Relaxed structures from a DFT study of Rh(acac)3 adsorbed on Rh(111) precovered with 11.4 Al per nm²

They can include metastable forms and reference structures, such as a clean host or a free molecule. Learned potentials proposed many of the starting structures, and made any amorphous part.

A slab (Al18C15H21O6Rh101), relaxed in rev-vdW-DF2 with the first 50 atoms held:
161
Lattice="13.4753 0 0 -6.7377 11.67 0 0 0 32.5" pbc="T T F"
Rh 0 1.556 6
Rh 2.695 1.556 6
Rh 5.39 1.556 6
Rh 8.085 1.556 6
Rh 10.78 1.556 6
Rh -1.347 3.89 6
Rh 1.348 3.89 6
Rh 4.043 3.89 6
Rh 6.738 3.89 6
Rh 9.433 3.89 6
Rh -2.695 6.224 6
Rh 0 6.224 6
Rh 2.695 6.224 6
Rh 5.39 6.224 6
Rh 8.085 6.224 6
Rh -4.043 8.558 6
Rh -1.347 8.558 6
Rh 1.348 8.558 6
Rh 4.043 8.558 6
Rh 6.738 8.558 6
Rh -5.39 10.892 6
Rh -2.695 10.892 6
Rh 0 10.892 6
Rh 2.695 10.892 6
Rh 5.39 10.892 6
Rh 1.348 0.778 8.2
Rh 4.043 0.778 8.2
Rh 6.738 0.778 8.2
Rh 9.433 0.778 8.2
Rh 12.128 0.778 8.2
Rh 0 3.112 8.2
Rh 2.695 3.112 8.2
Rh 5.39 3.112 8.2
Rh 8.085 3.112 8.2
Rh 10.78 3.112 8.2
Rh -1.347 5.446 8.2
Rh 1.348 5.446 8.2
Rh 4.043 5.446 8.2
Rh 6.738 5.446 8.2
Rh 9.433 5.446 8.2
Rh -2.695 7.78 8.2
Rh 0 7.78 8.2
Rh 2.695 7.78 8.2
Rh 5.39 7.78 8.2
Rh 8.085 7.78 8.2
Rh -4.043 10.114 8.2
Rh -1.347 10.114 8.2
Rh 1.348 10.114 8.2
Rh 4.043 10.114 8.2
Rh 6.738 10.114 8.2
Rh 4.05 2.329 10.345
Rh 2.688 9.333 10.341
Rh 2.697 0.002 10.353
Rh 5.399 0.001 10.364
Rh 10.783 0 10.359
Rh -1.348 2.337 10.379
Rh 1.349 2.336 10.366
Rh 6.73 2.339 10.369
Rh 9.429 2.333 10.358
Rh 0.008 4.665 10.36
Rh 2.699 4.673 10.371
Rh 5.397 4.664 10.361
Rh 8.077 4.671 10.366
Rh 10.775 4.672 10.352
Rh -1.355 7.008 10.357
Rh 1.347 7.006 10.357
Rh 4.053 6.998 10.373
Rh 6.739 6.999 10.369
Rh 9.433 6.989 10.364
Rh -5.391 9.335 10.364
Rh -2.691 9.332 10.358
Rh 0.002 9.335 10.381
Rh 5.399 9.332 10.372
Rh -6.737 11.667 10.38
Rh 1.345 11.663 10.357
Rh 8.081 1.549 12.553
Rh 2.685 1.566 12.56
Rh -1.363 3.899 12.592
Rh 1.338 3.91 12.639
Rh 4.044 3.898 12.556
Rh 9.43 3.895 12.554
Rh -2.705 6.215 12.629
Rh 0.004 6.221 12.56
Rh 2.694 6.223 12.617
Rh 5.391 6.223 12.64
Rh 8.066 6.237 12.637
Rh 1.368 8.549 12.625
Rh -4.053 8.564 12.562
Rh -1.354 8.553 12.629
Rh 4.045 8.561 12.573
Rh 6.726 8.552 12.633
Rh -2.706 10.887 12.556
Rh -0.003 10.897 12.634
Rh 2.702 10.892 12.572
Rh 5.392 10.9 12.605
Rh 0.003 1.57 12.665
Rh 5.372 1.561 12.688
Rh 10.749 1.556 12.67
Rh 6.727 3.899 12.653
Rh -5.376 10.886 12.673
Al 2.832 9.362 14.544
Al 9.167 0.625 14.576
Al 12.042 0.722 14.636
Al 1.524 0.853 14.625
Al 6.853 2.283 14.597
Al 3.826 2.486 14.576
Al -0.029 3.25 14.612
Al 10.686 3.331 14.582
Al 8.15 4.684 14.573
Al 4.054 5.306 14.579
Al 1.299 5.682 14.594
Al -1.301 6.871 14.561
Al -4.087 7.134 14.576
Al 5.286 7.778 14.589
Al 0.048 9.294 14.589
Al -3.787 9.949 14.589
Al 6.723 10.067 14.631
Al -1.47 11.57 14.596
H 5.764 4.964 16.994
H -0.852 5.141 17.3
H 1.402 10.393 17.269
H 6.373 6.528 17.576
C 6.08 5.518 17.896
H -0.021 3.759 18.032
H 2.298 11.664 18.167
C -0.638 4.639 18.26
H 6.946 4.996 18.324
C 1.695 10.751 18.266
O 4.073 6.514 18.61
H -1.59 4.322 18.705
O 1.347 5.761 18.811
O 2.01 8.478 18.761
H 0.769 11.002 18.809
C 4.929 5.595 18.867
C 2.423 9.665 19.015
C 0.124 5.583 19.153
C 4.88 4.665 19.918
Rh 2.577 6.921 19.898
C 3.433 10.027 19.922
H 5.687 3.934 19.95
H 3.696 11.083 19.952
C -0.545 6.186 20.232
H -1.594 5.921 20.355
C 4.126 9.186 20.807
C 3.908 4.566 20.925
O 3.926 7.933 20.984
O 2.915 5.355 21.101
C -0.016 7.09 21.165
O 1.193 7.51 21.22
H 6.174 9.275 21.419
H 5.322 10.842 21.546
C 5.219 9.759 21.674
H 3.094 2.815 21.846
H 4.881 2.828 21.791
C 3.989 3.448 21.933
H -0.952 8.751 22.138
H -1.925 7.25 22.192
C -0.908 7.657 22.241
H 5.01 9.531 22.728
H 3.991 3.869 22.948
H -0.474 7.441 23.227

A slab (Al18C15H21O6Rh101), relaxed in rev-vdW-DF2 with the first 50 atoms held:
161
Lattice="13.4753 0 0 -6.7377 11.67 0 0 0 32.5" pbc="T T F"
Rh 0 1.556 6
Rh 2.695 1.556 6
Rh 5.39 1.556 6
Rh 8.085 1.556 6
Rh 10.78 1.556 6
Rh -1.347 3.89 6
Rh 1.348 3.89 6
Rh 4.043 3.89 6
Rh 6.738 3.89 6
Rh 9.433 3.89 6
Rh -2.695 6.224 6
Rh 0 6.224 6
Rh 2.695 6.224 6
Rh 5.39 6.224 6
Rh 8.085 6.224 6
Rh -4.043 8.558 6
Rh -1.347 8.558 6
Rh 1.348 8.558 6
Rh 4.043 8.558 6
Rh 6.738 8.558 6
Rh -5.39 10.892 6
Rh -2.695 10.892 6
Rh 0 10.892 6
Rh 2.695 10.892 6
Rh 5.39 10.892 6
Rh 1.348 0.778 8.2
Rh 4.043 0.778 8.2
Rh 6.738 0.778 8.2
Rh 9.433 0.778 8.2
Rh 12.128 0.778 8.2
Rh 0 3.112 8.2
Rh 2.695 3.112 8.2
Rh 5.39 3.112 8.2
Rh 8.085 3.112 8.2
Rh 10.78 3.112 8.2
Rh -1.347 5.446 8.2
Rh 1.348 5.446 8.2
Rh 4.043 5.446 8.2
Rh 6.738 5.446 8.2
Rh 9.433 5.446 8.2
Rh -2.695 7.78 8.2
Rh 0 7.78 8.2
Rh 2.695 7.78 8.2
Rh 5.39 7.78 8.2
Rh 8.085 7.78 8.2
Rh -4.043 10.114 8.2
Rh -1.347 10.114 8.2
Rh 1.348 10.114 8.2
Rh 4.043 10.114 8.2
Rh 6.738 10.114 8.2
Rh 4.051 2.33 10.346
Rh 10.775 4.672 10.35
Rh 2.688 9.333 10.34
Rh 2.697 0.002 10.352
Rh 5.399 0.002 10.365
Rh 10.782 0.001 10.359
Rh -1.348 2.337 10.377
Rh 1.349 2.336 10.365
Rh 6.73 2.34 10.371
Rh 9.428 2.332 10.358
Rh 0.008 4.665 10.361
Rh 2.699 4.673 10.372
Rh 5.397 4.664 10.363
Rh 8.077 4.671 10.367
Rh -1.354 7.008 10.356
Rh 1.348 7.005 10.357
Rh 4.054 6.998 10.373
Rh 6.739 6.999 10.37
Rh 9.433 6.989 10.364
Rh -2.69 9.331 10.358
Rh 0.002 9.335 10.381
Rh 5.399 9.332 10.372
Rh 8.083 9.335 10.363
Rh -6.738 11.668 10.381
Rh 1.344 11.664 10.357
Rh 8.081 1.549 12.557
Rh 2.685 1.566 12.559
Rh -1.364 3.899 12.589
Rh 1.339 3.909 12.64
Rh 4.044 3.899 12.563
Rh 9.431 3.895 12.55
Rh -2.7 6.214 12.624
Rh 0.007 6.221 12.56
Rh 2.699 6.223 12.616
Rh 5.392 6.224 12.639
Rh 8.067 6.237 12.641
Rh 1.369 8.549 12.625
Rh -4.053 8.565 12.559
Rh -1.353 8.552 12.631
Rh 4.041 8.563 12.571
Rh 6.726 8.551 12.636
Rh -2.707 10.886 12.554
Rh -0.003 10.896 12.635
Rh 2.702 10.892 12.568
Rh 5.392 10.901 12.605
Rh 0.003 1.572 12.666
Rh 5.372 1.561 12.69
Rh 10.75 1.557 12.671
Rh 6.727 3.899 12.658
Rh -5.376 10.886 12.669
Al 2.827 9.375 14.55
Al 9.18 0.625 14.573
Al 12.049 0.724 14.636
Al 1.523 0.849 14.619
Al 6.85 2.286 14.603
Al 3.831 2.477 14.576
Al -0.041 3.263 14.614
Al 10.684 3.336 14.583
Al 8.157 4.678 14.57
Al 4.077 5.302 14.595
Al 1.31 5.675 14.589
Al -1.291 6.86 14.564
Al -4.066 7.131 14.564
Al 5.266 7.785 14.586
Al 0.049 9.293 14.59
Al -3.79 9.947 14.589
Al 6.724 10.067 14.629
Al -1.479 11.565 14.592
H 6.804 6.411 16.836
H 1.894 3.428 17.175
H 0.382 11.421 17.16
C 7.156 6.681 17.843
H 8.157 7.127 17.775
H 8.573 0.416 17.923
C 0.896 11.55 18.128
H 1.698 1.966 18.155
C 1.738 3.064 18.205
H 6.459 7.44 18.235
H 1.119 10.557 18.538
H 0.781 3.456 18.57
O 6.104 4.712 18.555
O 6.635 1.926 18.691
C 7.12 5.471 18.739
O 3.998 2.892 18.797
C 6.769 0.701 19.047
C 2.899 3.496 19.061
H 8.962 6.013 19.646
C 8.145 5.294 19.683
Rh 5.665 3.246 19.857
C 2.701 4.498 20.025
H 1.695 4.911 20.09
C 6.19 0.081 20.166
H -0.339 10.689 20.289
C 8.226 4.304 20.677
O 7.347 3.411 20.936
C 3.648 5.025 20.917
O 4.871 4.663 21.032
C 5.37 0.672 21.14
O 5.038 1.906 21.208
H 9.969 3.292 21.393
H 10.134 5.073 21.378
C 9.443 4.244 21.565
H 3.854 7.019 21.667
H 2.185 6.382 21.775
C 3.246 6.125 21.867
H -1.613 10.45 22.18
H -3.037 11.534 22.209
C -1.939 11.494 22.248
H 9.129 4.255 22.619
H 3.459 5.812 22.899
H 5.103 0.239 23.22

A slab (Al18C15H21O6Rh101), relaxed in rev-vdW-DF2 with the first 50 atoms held:
161
Lattice="13.4753 0 0 -6.7377 11.67 0 0 0 32.5" pbc="T T F"
Rh 0 1.556 6
Rh 2.695 1.556 6
Rh 5.39 1.556 6
Rh 8.085 1.556 6
Rh 10.78 1.556 6
Rh -1.347 3.89 6
Rh 1.348 3.89 6
Rh 4.043 3.89 6
Rh 6.738 3.89 6
Rh 9.433 3.89 6
Rh -2.695 6.224 6
Rh 0 6.224 6
Rh 2.695 6.224 6
Rh 5.39 6.224 6
Rh 8.085 6.224 6
Rh -4.043 8.558 6
Rh -1.347 8.558 6
Rh 1.348 8.558 6
Rh 4.043 8.558 6
Rh 6.738 8.558 6
Rh -5.39 10.892 6
Rh -2.695 10.892 6
Rh 0 10.892 6
Rh 2.695 10.892 6
Rh 5.39 10.892 6
Rh 1.348 0.778 8.2
Rh 4.043 0.778 8.2
Rh 6.738 0.778 8.2
Rh 9.433 0.778 8.2
Rh 12.128 0.778 8.2
Rh 0 3.112 8.2
Rh 2.695 3.112 8.2
Rh 5.39 3.112 8.2
Rh 8.085 3.112 8.2
Rh 10.78 3.112 8.2
Rh -1.347 5.446 8.2
Rh 1.348 5.446 8.2
Rh 4.043 5.446 8.2
Rh 6.738 5.446 8.2
Rh 9.433 5.446 8.2
Rh -2.695 7.78 8.2
Rh 0 7.78 8.2
Rh 2.695 7.78 8.2
Rh 5.39 7.78 8.2
Rh 8.085 7.78 8.2
Rh -4.043 10.114 8.2
Rh -1.347 10.114 8.2
Rh 1.348 10.114 8.2
Rh 4.043 10.114 8.2
Rh 6.738 10.114 8.2
Rh 4.05 2.329 10.345
Rh 2.688 9.333 10.341
Rh 2.697 0.002 10.353
Rh 5.399 0.001 10.364
Rh 10.782 0 10.359
Rh -1.348 2.337 10.378
Rh 1.349 2.336 10.366
Rh 6.73 2.339 10.369
Rh 9.429 2.332 10.357
Rh 0.008 4.665 10.36
Rh 2.699 4.673 10.371
Rh 5.396 4.664 10.362
Rh 8.077 4.671 10.366
Rh 10.776 4.672 10.351
Rh -1.355 7.008 10.356
Rh 1.348 7.006 10.357
Rh 4.054 6.998 10.373
Rh 6.739 7 10.37
Rh 9.433 6.989 10.364
Rh -2.691 9.332 10.358
Rh 0.002 9.335 10.381
Rh 5.4 9.332 10.372
Rh 8.084 9.335 10.365
Rh -6.737 11.668 10.381
Rh 1.345 11.663 10.357
Rh 8.081 1.55 12.553
Rh 2.685 1.566 12.559
Rh -1.363 3.899 12.59
Rh 1.339 3.91 12.64
Rh 4.045 3.898 12.558
Rh 9.432 3.894 12.551
Rh -2.703 6.215 12.628
Rh 0.005 6.221 12.557
Rh 2.698 6.223 12.616
Rh 5.392 6.224 12.641
Rh 8.067 6.237 12.639
Rh 1.368 8.549 12.626
Rh -4.052 8.564 12.561
Rh -1.354 8.552 12.631
Rh 4.043 8.562 12.572
Rh 6.726 8.551 12.637
Rh -2.706 10.887 12.557
Rh -0.003 10.896 12.634
Rh 2.702 10.892 12.572
Rh 5.393 10.901 12.604
Rh 0.003 1.571 12.668
Rh 5.372 1.561 12.688
Rh 10.75 1.558 12.671
Rh 6.727 3.899 12.652
Rh -5.376 10.887 12.673
Al 2.828 9.365 14.547
Al 9.172 0.631 14.572
Al 12.043 0.722 14.637
Al 1.523 0.856 14.625
Al 6.851 2.285 14.598
Al 3.825 2.483 14.576
Al -0.032 3.257 14.614
Al 10.689 3.339 14.583
Al 8.156 4.678 14.568
Al 4.067 5.301 14.588
Al 1.305 5.687 14.587
Al -1.295 6.862 14.564
Al -4.078 7.133 14.571
Al 5.272 7.783 14.588
Al 0.047 9.293 14.591
Al -3.79 9.949 14.59
Al 6.721 10.068 14.631
Al -1.47 11.569 14.596
H 6.411 5.897 16.855
H 1.473 10.603 17.234
H -0.08 5.079 17.478
H 7.043 7.394 17.565
C 6.77 6.353 17.795
H 8.935 0.338 18.088
H 1.06 3.881 18.118
H 7.658 5.803 18.129
C 1.742 11.018 18.216
C 0.307 4.628 18.409
O 4.7 7.141 18.573
O 2.4 8.825 18.732
C 5.66 6.326 18.814
H 0.807 11.137 18.788
H -0.527 4.138 18.926
O 2.123 6.04 18.872
C 2.645 10.063 18.953
C 0.947 5.702 19.251
H 10.472 -0.001 19.817
C 3.622 10.585 19.818
H 6.64 4.789 19.904
C 5.757 5.426 19.888
Rh 3.201 7.393 19.894
C 0.221 6.245 20.325
H -0.778 5.841 20.482
C 4.451 9.872 20.697
C 4.843 5.253 20.94
O 4.427 8.61 20.912
O 3.772 5.927 21.133
C 0.635 7.248 21.214
O 1.775 7.831 21.23
H 6.488 10.262 21.221
H 12.166 0.025 21.363
C 5.485 10.611 21.509
H 6.042 3.665 21.813
H 4.271 3.462 21.962
C 5.095 4.19 21.979
H -0.506 8.8 22.147
H -1.26 7.183 22.275
C -0.31 7.727 22.288
H 5.353 10.375 22.575
H 5.1 4.649 22.978
H 0.166 7.611 23.272

A slab (Al18C15H21O6Rh101), relaxed in rev-vdW-DF2 with the first 50 atoms held:
161
Lattice="13.4753 0 0 -6.7377 11.67 0 0 0 32.5" pbc="T T F"
Rh 0 1.556 6
Rh 2.695 1.556 6
Rh 5.39 1.556 6
Rh 8.085 1.556 6
Rh 10.78 1.556 6
Rh -1.347 3.89 6
Rh 1.348 3.89 6
Rh 4.043 3.89 6
Rh 6.738 3.89 6
Rh 9.433 3.89 6
Rh -2.695 6.224 6
Rh 0 6.224 6
Rh 2.695 6.224 6
Rh 5.39 6.224 6
Rh 8.085 6.224 6
Rh -4.043 8.558 6
Rh -1.347 8.558 6
Rh 1.348 8.558 6
Rh 4.043 8.558 6
Rh 6.738 8.558 6
Rh -5.39 10.892 6
Rh -2.695 10.892 6
Rh 0 10.892 6
Rh 2.695 10.892 6
Rh 5.39 10.892 6
Rh 1.348 0.778 8.2
Rh 4.043 0.778 8.2
Rh 6.738 0.778 8.2
Rh 9.433 0.778 8.2
Rh 12.128 0.778 8.2
Rh 0 3.112 8.2
Rh 2.695 3.112 8.2
Rh 5.39 3.112 8.2
Rh 8.085 3.112 8.2
Rh 10.78 3.112 8.2
Rh -1.347 5.446 8.2
Rh 1.348 5.446 8.2
Rh 4.043 5.446 8.2
Rh 6.738 5.446 8.2
Rh 9.433 5.446 8.2
Rh -2.695 7.78 8.2
Rh 0 7.78 8.2
Rh 2.695 7.78 8.2
Rh 5.39 7.78 8.2
Rh 8.085 7.78 8.2
Rh -4.043 10.114 8.2
Rh -1.347 10.114 8.2
Rh 1.348 10.114 8.2
Rh 4.043 10.114 8.2
Rh 6.738 10.114 8.2
Rh 4.05 2.33 10.346
Rh 2.688 9.333 10.34
Rh 2.696 0.003 10.352
Rh 5.399 0.002 10.363
Rh 10.782 0 10.358
Rh -1.348 2.338 10.379
Rh 1.349 2.336 10.365
Rh 6.73 2.34 10.37
Rh 9.428 2.334 10.359
Rh 0.008 4.665 10.361
Rh 2.698 4.674 10.371
Rh 5.396 4.664 10.362
Rh 8.077 4.671 10.366
Rh 10.775 4.672 10.353
Rh -1.355 7.007 10.356
Rh 1.348 7.005 10.357
Rh 4.053 6.999 10.373
Rh 6.74 6.999 10.369
Rh 9.433 6.989 10.364
Rh -2.69 9.332 10.356
Rh 0.002 9.335 10.381
Rh 5.399 9.332 10.372
Rh 8.083 9.336 10.362
Rh -6.738 11.668 10.381
Rh 1.345 11.664 10.357
Rh -2.708 10.886 12.55
Rh 8.08 1.549 12.556
Rh 2.684 1.566 12.559
Rh -1.364 3.899 12.595
Rh 1.337 3.909 12.639
Rh 4.043 3.898 12.559
Rh 9.428 3.897 12.558
Rh -2.703 6.215 12.627
Rh 0.005 6.221 12.56
Rh 2.696 6.223 12.617
Rh 5.391 6.225 12.633
Rh 8.066 6.238 12.643
Rh 1.369 8.549 12.623
Rh -4.053 8.567 12.555
Rh -1.354 8.554 12.628
Rh 4.042 8.563 12.573
Rh 6.726 8.552 12.633
Rh -0.003 10.897 12.635
Rh 2.702 10.893 12.57
Rh 5.391 10.901 12.605
Rh 0.003 1.572 12.667
Rh 5.372 1.563 12.687
Rh 10.749 1.555 12.668
Rh 6.726 3.9 12.656
Rh -5.377 10.887 12.671
Al 2.827 9.373 14.55
Al 9.168 0.621 14.58
Al 12.046 0.723 14.635
Al 1.524 0.854 14.624
Al 6.851 2.287 14.6
Al 3.826 2.483 14.575
Al -0.032 3.256 14.621
Al 10.683 3.312 14.576
Al 8.145 4.686 14.58
Al 4.074 5.304 14.585
Al 1.303 5.671 14.59
Al -1.296 6.868 14.561
Al -4.075 7.144 14.563
Al 5.279 7.778 14.584
Al 0.049 9.293 14.587
Al -3.791 9.949 14.588
Al 6.722 10.067 14.629
Al -1.482 11.567 14.585
H 0.763 11.572 17.151
H 7.148 7.098 17.328
H 5.782 5.938 17.394
H -2.103 5.394 17.55
H 9.21 6.153 17.641
H -1.854 3.646 17.86
C 6.591 6.407 17.975
H -0.759 11.391 18.038
C 0.333 11.267 18.119
C -2.223 4.591 18.289
C 8.851 5.345 18.278
H 0.567 10.211 18.298
C 7.475 5.339 18.566
C 9.82 4.427 18.728
H 6.114 6.978 18.786
O 7.36 1.742 19.01
C 7.598 0.498 19.204
H -1.599 4.813 19.168
O 6.853 4.497 19.302
O 9.622 3.435 19.51
H 1.664 10.518 20.274
C 1.541 11.599 20.293
Rh 7.842 3.125 20.383
O 6.094 2.682 21.256
C 8.821 0.6 21.401
O 8.766 1.859 21.63
O 8.342 4.599 21.646
H 3.563 3.052 21.954
H 2.836 10.413 22.24
C 5.659 3.346 22.26
H 10.58 0.193 22.547
C 2.813 11.486 22.462
C 7.56 4.966 22.591
C 4.306 2.894 22.75
H 8.303 6.967 22.761
C 6.307 4.413 22.905
H 4.332 1.815 22.958
C 8.097 6.108 23.416
H 2.327 11.647 23.435
H 3.99 3.433 23.65
H 5.781 4.858 23.748
H 9.054 5.81 23.869
H 7.402 6.412 24.207

A slab (Al18C15H21O6Rh101), relaxed in rev-vdW-DF2 with the first 50 atoms held:
161
Lattice="13.4753 0 0 -6.7377 11.67 0 0 0 32.5" pbc="T T F"
Rh 0 1.556 6
Rh 2.695 1.556 6
Rh 5.39 1.556 6
Rh 8.085 1.556 6
Rh 10.78 1.556 6
Rh -1.347 3.89 6
Rh 1.348 3.89 6
Rh 4.043 3.89 6
Rh 6.738 3.89 6
Rh 9.433 3.89 6
Rh -2.695 6.224 6
Rh 0 6.224 6
Rh 2.695 6.224 6
Rh 5.39 6.224 6
Rh 8.085 6.224 6
Rh -4.043 8.558 6
Rh -1.347 8.558 6
Rh 1.348 8.558 6
Rh 4.043 8.558 6
Rh 6.738 8.558 6
Rh -5.39 10.892 6
Rh -2.695 10.892 6
Rh 0 10.892 6
Rh 2.695 10.892 6
Rh 5.39 10.892 6
Rh 1.348 0.778 8.2
Rh 4.043 0.778 8.2
Rh 6.738 0.778 8.2
Rh 9.433 0.778 8.2
Rh 12.128 0.778 8.2
Rh 0 3.112 8.2
Rh 2.695 3.112 8.2
Rh 5.39 3.112 8.2
Rh 8.085 3.112 8.2
Rh 10.78 3.112 8.2
Rh -1.347 5.446 8.2
Rh 1.348 5.446 8.2
Rh 4.043 5.446 8.2
Rh 6.738 5.446 8.2
Rh 9.433 5.446 8.2
Rh -2.695 7.78 8.2
Rh 0 7.78 8.2
Rh 2.695 7.78 8.2
Rh 5.39 7.78 8.2
Rh 8.085 7.78 8.2
Rh -4.043 10.114 8.2
Rh -1.347 10.114 8.2
Rh 1.348 10.114 8.2
Rh 4.043 10.114 8.2
Rh 6.738 10.114 8.2
Rh 9.436 2.337 10.35
Rh -2.694 4.668 10.344
Rh 1.351 7.001 10.349
Rh 9.427 7.003 10.343
Rh 2.699 9.348 10.341
Rh 0.009 0 10.402
Rh 5.395 0.003 10.377
Rh 10.778 0.008 10.364
Rh -1.339 2.333 10.369
Rh 1.343 2.316 10.387
Rh 4.038 2.322 10.361
Rh 6.728 2.333 10.371
Rh 0.005 4.657 10.393
Rh 2.679 4.661 10.39
Rh 5.381 4.659 10.354
Rh 8.082 4.665 10.351
Rh -1.345 7.021 10.371
Rh 4.045 6.992 10.376
Rh 6.738 7.006 10.357
Rh -5.387 9.345 10.378
Rh -2.698 9.346 10.37
Rh -0.007 9.33 10.358
Rh 5.396 9.336 10.36
Rh -4.037 11.666 10.396
Rh 1.352 11.666 10.374
Rh -2.697 6.231 12.532
Rh 1.352 8.549 12.543
Rh 2.671 1.55 12.6
Rh 8.094 1.563 12.581
Rh 10.792 1.603 12.582
Rh -1.377 3.916 12.618
Rh 4.034 3.92 12.566
Rh 6.721 3.922 12.585
Rh 9.426 3.938 12.567
Rh -0.001 6.249 12.641
Rh 2.675 6.216 12.639
Rh 5.389 6.224 12.616
Rh 8.072 6.248 12.6
Rh -4.043 8.532 12.581
Rh 4.047 8.542 12.558
Rh 6.728 8.53 12.611
Rh -1.35 8.57 12.639
Rh 0.03 10.866 12.584
Rh 5.407 10.869 12.571
Rh -0.021 1.565 12.711
Rh 5.381 1.563 12.684
Rh 1.314 3.865 12.689
Rh -2.694 10.876 12.652
Rh 2.732 10.874 12.684
Rh -5.362 10.861 12.797
Al 11.042 0.167 14.511
Al 3.888 2.479 14.504
Al 9.529 2.496 14.522
Al -3.935 7.021 14.544
Al -1.303 11.506 14.523
Al 1.348 0.865 14.6
Al 6.757 2.409 14.571
Al 7.98 4.802 14.571
Al 1.317 5.366 14.633
Al 4.09 5.353 14.579
Al -1.545 5.533 14.586
Al 5.318 7.752 14.598
Al 0.068 7.992 14.562
Al 2.708 9.045 14.555
Al -3.837 9.882 14.565
Al 6.608 10.075 14.562
Al 1.389 11.632 14.609
Al -0.464 2.989 14.689
O 6.752 11.421 15.903
C 12.155 0.379 16.235
O 2.104 1.283 16.233
C 3.455 1.74 16.421
O -3.747 10.388 16.365
H 11.469 2.435 16.514
C 12.405 1.845 16.551
C 4.396 0.649 16.734
C -2.535 10.953 16.73
H -1.436 9.092 16.777
H 4.666 10.212 17.14
H 5.35 0.979 17.155
H 2.844 3.677 17.183
C -1.594 9.994 17.393
C 4.763 11.283 17.383
Rh -5.337 11.466 17.441
H 10.483 0.014 17.525
C 3.486 2.836 17.488
H 4.508 3.226 17.608
H -0.618 10.454 17.601
C -0.372 2.135 17.77
H -1.212 4.131 17.871
O 7.346 9.796 18.23
H -2.051 9.657 18.34
H 5.309 11.37 18.334
O 0.381 1.313 18.394
C -0.508 3.488 18.415
H 0.477 3.98 18.44
H 3.136 2.44 18.455
H 7.476 7.154 18.705
O 2.721 0.018 18.951
C 7.817 9.187 19.251
H -0.841 3.366 19.457
C 7.186 7.845 19.513
H 6.091 7.935 19.48
C -3.922 10.861 19.93
C -4.637 9.667 20.091
H 7.497 7.421 20.474
H -1.946 11.488 20.479
H -4.384 9.057 20.956
C -2.908 11.273 20.967
H 3.496 0.534 21.449
H -2.766 10.503 21.734

A slab (Al18Rh100), relaxed in rev-vdW-DF2 with the first 50 atoms held:
118
Lattice="13.4753 0 0 -6.7377 11.67 0 0 0 32.5" pbc="T T F"
Rh 0 1.556 6
Rh 2.695 1.556 6
Rh 5.39 1.556 6
Rh 8.085 1.556 6
Rh 10.78 1.556 6
Rh -1.347 3.89 6
Rh 1.348 3.89 6
Rh 4.043 3.89 6
Rh 6.738 3.89 6
Rh 9.433 3.89 6
Rh -2.695 6.224 6
Rh 0 6.224 6
Rh 2.695 6.224 6
Rh 5.39 6.224 6
Rh 8.085 6.224 6
Rh -4.043 8.558 6
Rh -1.347 8.558 6
Rh 1.348 8.558 6
Rh 4.043 8.558 6
Rh 6.738 8.558 6
Rh -5.39 10.892 6
Rh -2.695 10.892 6
Rh 0 10.892 6
Rh 2.695 10.892 6
Rh 5.39 10.892 6
Rh 1.348 0.778 8.2
Rh 4.043 0.778 8.2
Rh 6.738 0.778 8.2
Rh 9.433 0.778 8.2
Rh 12.128 0.778 8.2
Rh 0 3.112 8.2
Rh 2.695 3.112 8.2
Rh 5.39 3.112 8.2
Rh 8.085 3.112 8.2
Rh 10.78 3.112 8.2
Rh -1.347 5.446 8.2
Rh 1.348 5.446 8.2
Rh 4.043 5.446 8.2
Rh 6.738 5.446 8.2
Rh 9.433 5.446 8.2
Rh -2.695 7.78 8.2
Rh 0 7.78 8.2
Rh 2.695 7.78 8.2
Rh 5.39 7.78 8.2
Rh 8.085 7.78 8.2
Rh -4.043 10.114 8.2
Rh -1.347 10.114 8.2
Rh 1.348 10.114 8.2
Rh 4.043 10.114 8.2
Rh 6.738 10.114 8.2
Rh 4.051 2.329 10.344
Rh -2.697 4.671 10.35
Rh 9.426 6.994 10.347
Rh 2.697 9.342 10.342
Rh 0.005 -0.001 10.37
Rh 2.697 -0.001 10.36
Rh 5.402 0.004 10.36
Rh 10.773 0.003 10.357
Rh -1.344 2.333 10.36
Rh 1.343 2.329 10.369
Rh 6.74 2.335 10.382
Rh 9.432 2.332 10.366
Rh -0.001 4.665 10.385
Rh 2.695 4.671 10.367
Rh 5.392 4.663 10.354
Rh 8.088 4.666 10.374
Rh -1.345 7.014 10.368
Rh 1.352 6.999 10.362
Rh 4.052 6.995 10.374
Rh 6.741 7 10.368
Rh -5.391 9.337 10.371
Rh -2.698 9.337 10.353
Rh -0.003 9.331 10.36
Rh 5.399 9.334 10.367
Rh 1.35 11.668 10.373
Rh 0.001 1.56 12.639
Rh 2.684 1.559 12.559
Rh 8.089 1.556 12.633
Rh 10.806 1.565 12.595
Rh -1.369 3.893 12.614
Rh 1.333 3.893 12.628
Rh 4.038 3.895 12.561
Rh 6.721 3.911 12.614
Rh 9.444 3.913 12.598
Rh -2.699 6.236 12.555
Rh 2.696 6.213 12.634
Rh 5.394 6.223 12.627
Rh 8.078 6.254 12.636
Rh 1.343 8.548 12.56
Rh 4.048 8.546 12.566
Rh -4.049 8.563 12.57
Rh -1.363 8.572 12.615
Rh 6.73 8.555 12.638
Rh -2.706 10.882 12.563
Rh -0.008 10.87 12.599
Rh 5.404 10.894 12.561
Rh 5.362 1.55 12.667
Rh -0.007 6.25 12.666
Rh -5.381 10.89 12.699
Rh 2.713 10.866 12.662
Al 10.984 0.035 14.574
Al 1.48 0.882 14.621
Al 6.683 2.397 14.608
Al 9.614 2.439 14.572
Al 3.818 2.451 14.567
Al -0.123 3.097 14.6
Al 8.055 4.758 14.576
Al 4.142 5.285 14.596
Al 1.384 5.445 14.615
Al -1.564 5.476 14.589
Al -3.93 7.101 14.56
Al 5.324 7.76 14.593
Al 0.006 8.047 14.576
Al 2.708 9.048 14.562
Al -3.789 9.937 14.598
Al 6.627 10.151 14.614
Al -1.422 11.442 14.584
Al 1.329 11.584 14.6
